DFT results

orthorhombic Cr$_3$F$_8$ (Cmmm)
functional: r2SCAN+U
magnetic moment per atom: 0.00 μB/atom

tetragonal F$_7$PbScSn (P4/nmm)
functional: r2SCAN+rVV10
magnetic moment per atom: 0.00 μB/atom

trigonal Cd$_2$NaScTe$_4$ (P$\bar{3}$m1)
functional: DFT (r2SCAN)
magnetic moment per atom: 0.00 μB/atom

cubic GaNiTa (F$\bar{4}$3m)
functional: DFT (PBE)
magnetic moment per atom: 0.00 μB/atom

cubic HfF$_3$ (hafnium(III) fluoride) (Pm$\bar{3}$m)
functional: r2SCAN+rVV10
magnetic moment per atom: 0.23 μB/atom

tetragonal Be$_2$MnNi$_2$ (P4mm)
functional: DFT (r2SCAN)
remark: the magnetic order is undecided
magnetic moment per atom: 0.12 μB/atom

monoclinic AlO$_3$Rb$_3$ (C2/m)
functional: DFT (PBE)
magnetic moment per atom: 0.00 μB/atom

monoclinic K$_2$HfCl$_6$ (potassium hexachlorohafnate(IV)) (P2$_1$/c)
functional: DFT (r2SCAN)
magnetic moment per atom: 0.00 μB/atom

trigonal As$_2$Br$_9$Rb$_3$ (P$\bar{3}$m1)
functional: r2SCAN+rVV10
magnetic moment per atom: 0.00 μB/atom

K2TeI6 (R-3)
functional: r2SCAN+rVV10
magnetic moment per atom: 0.00 μB/atom

rhombohedral AsPd$_3$RbTe$_3$ (R3m)
functional: r2SCAN+rVV10
magnetic moment per atom: 0.00 μB/atom

KPd2Tl (P63/mmc)
functional: DFT (r2SCAN)
magnetic moment per atom: 0.00 μB/atom